DFT (r2SCAN) gives TiBaN2 (P4/nmm, No. 129) a calculated widest gap near the Fermi level of 1.005 eV and a calculated gap between filled and empty levels of 1.005 eV.
hybrid DFT (HSE06) gives CuAg2AsO4 (P1, No. 1) a calculated widest gap near the Fermi level of 1.109 eV and a calculated gap between filled and empty levels of 1.109 eV.
DFT (r2SCAN) gives ordered Cd0.75Zn0.25Se0.5Te0.5 (Amm2, No. 38) a calculated widest gap near the Fermi level of 0.904 eV and a calculated gap between filled and empty levels of 0.904 eV.
HISS+SOC gives Pb5CdSe3Te3 (P1) a calculated widest gap near the Fermi level of 0.486 eV and a calculated gap between filled and empty levels of 0.486 eV.
DD-r²SCANH gives a neutral niobium-on-tellurium antisite (4-fold site) in CoNbTe2 (P3m1, No. 156) (36-atom cell) a calculated widest gap near the Fermi level of 0.681 eV, a calculated gap between filled and empty levels of 0.681 eV, a net spin moment of the cell of 5 μB and a largest spin moment on one atom of 2.226 μB.
DFT (r2SCAN) predicts that Pb8S3SeTe4 (R-3m) has a calculated widest gap near the Fermi level of 0.869 eV and a calculated gap between filled and empty levels of 0.869 eV.
r²SCAN+rVV10 predicts that a neutral cesium vacancy defect (site 1 of 2) in Sn2Cs2O3 (R-3m, No. 166) (28-atom cell) has a calculated widest gap near the Fermi level of 1.340 eV and a calculated gap between filled and empty levels of 0.000 eV.
hybrid DFT (HSE06) gives a neutral S vacancy in HgAl2S4 (I-4) (35-atom cell) a calculated widest gap near the Fermi level of 2.832 eV and a calculated gap between filled and empty levels of 2.832 eV.
DFT-LDA gives substitutional zinc on the lithium site (site 2 of 2) in YLi2CsBr6 (P1, No. 1) (1 in 6) a calculated widest gap near the Fermi level of 2.307 eV and a calculated gap between filled and empty levels of 0.313 eV.
DFT (PBEsol) predicts that substitutional gallium on the tin site in SnLa2O5 (Pbam, No. 55) (1 in 4) (remark: doubtful: the moment doesn't fit the electron count, so bands are partly filled on this k-mesh) has a calculated widest gap near the Fermi level of 2.244 eV and a calculated gap between filled and empty levels of 0.000 eV.
HISS gives a neutral manganese-on-chlorine antisite in HMnOCl (Cmc2_1, No. 36) (32-atom cell) a calculated widest gap near the Fermi level of 1.484 eV, a calculated gap between filled and empty levels of 1.484 eV, a net spin moment of the cell of 4 μB and a largest spin moment on one atom of 4.472 μB.
DSH predicts that ThNAt (P4/nmm, No. 129) has a calculated widest gap near the Fermi level of 4.208 eV and a calculated gap between filled and empty levels of 4.208 eV.
hybrid DFT (HSE06) predicts that Al substituting for Pb (next to 1 Se and 5 Te) in Pb4SeTe3 (P-1) (1 in 16) has a calculated widest gap near the Fermi level of 0.902 eV and a calculated gap between filled and empty levels of 0.000 eV.
hybrid DFT (HSE06) gives a neutral sodium-on-lead antisite (site 1 of 2) in ordered K0.5Na0.5PbBr3 (R3, No. 146) (30-atom cell) a calculated widest gap near the Fermi level of 3.571 eV and a calculated gap between filled and empty levels of 0.000 eV.
DD-r²SCANH predicts that ordered Cd0.25Zn0.75S0.25Te0.75 (Pm, No. 6) has a calculated widest gap near the Fermi level of 2.024 eV and a calculated gap between filled and empty levels of 2.024 eV.
hybrid DFT (HSE06) predicts that substitutional fluorine on the oxygen site (4-fold site) in HfO2 (hafnium dioxide) (Pca2_1, No. 29) (1 in 16) has a calculated widest gap near the Fermi level of 5.706 eV and a calculated gap between filled and empty levels of 0.000 eV. Measurements on undoped HfO2 (phase not stated) find a band gap of 5.65 eV (300 K).